DFT results

r2SCAN meta-GGA run on Ga6PAs5 [Pm], Si substituting for Ga (site 3 of 6), 1 in 12 (remark: doubtful) finished: energy of substitution = 1.63 eV
HSE06 hybrid DFT run on SnCuScS3 [Cmc21], (110) face, 7.2 Å film finished: computed direct band gap = 2.249 eV
DFT (PBEsol) run on Sn8PdCuLa4 [Cm] finished: crystallographic density D_x = 7.639 g/cm³, average nearest-neighbor distance ⟨d_NN⟩ = 2.839 Å, a = 9.005 Å, b-axis length = 8.957 Å, c = 9.304 Å, cell angle beta (conventional cell) = 104.0 deg
r2SCAN meta-GGA run on Zr3CN2 [P-6m2], P on the N site (site 1 of 2), 1 in 12 (remark: doubtful: the average over energy may be far from the value at the Fermi level itself, and can even change the other way) finished: density of states within about 0.4 eV of the Fermi energy = 0.261 states/eV per atom
MACE-MPA-0 (machine-learned potential) run on InAu2Mg4 [R-3m] finished: compression modulus = 46 GPa
HSE06 hybrid DFT run on Au4HfSc, thin (010)-oriented layer, about 9 Å thick ({100} on the underlying tetragonal axes), with Hg for the outermost Au finished: computed bandgap = 0.00 eV
HSE03 run on Pd3S [Cmcm], Mo substituting for Pd (10-fold site), 1 in 24 finished: density of states within about 0.4 eV of the Fermi energy = 0.374 states/eV per atom
DFT-LDA run on Ca4Mg [I4/m] finished: density of states within about 0.4 eV of the Fermi energy = 1.207 states/eV per atom